1. SbSeBr (P6₃mc, hexagonal): HSE06+D3 calculated direct gap Eg,dir 1.541 eV, VRH shear modulus G 10.33 GPa, VRH Young's modulus 26.27 GPa, C11 58.69 GPa, C12 21.34 GPa, C13 6.83 GPa
2. wurtzite CdSe (P63mc): GGA-PBEsol calculated direct gap Eg,dir 0.514 eV [measured: band gap 1.7 eV (hexagonal)]
3. C₄H₁₂Br₆O₄Ta₂ (P1̄, triclinic), -4.5% biaxial strain in the (001) plane, other dimensions held: revTPSS calculated direct gap Eg,dir 2.663 eV
4. C3H9ClSi (P21/m), +3.6% shear strain between [001] and [010]: M08-SO calculated direct gap Eg,dir 9.109 eV
5. C2F6Hg2O6S2 (P-1), at 3 GPa: r2SCAN+D3(BJ) calculated direct gap Eg,dir 3.980 eV
6. BaAsBS₄ (C2/m, monoclinic): GGA-PBEsol calculated direct gap Eg,dir 2.090 eV
7. chalcopyrite ZnGeAs₂: TM calculated direct gap Eg,dir 0.449 eV [measured: band gap 1.15 eV (chalcopyrite, at Γ)]
8. CsCoC4O4 (I-4): HSE calculated direct gap Eg,dir 5.232 eV